r2SCAN+U+rVV10 run on NH4Ni(HCO2)Cl2 (space group C2/c) finished: net spin moment = 0.17 Bohr magnetons per atom
DFT-r2SCAN run on Zr5Ru4Ag (space group P4/mmm) finished: λ at the reflectance dip = 460 nm, reflectance at the dip = 45 %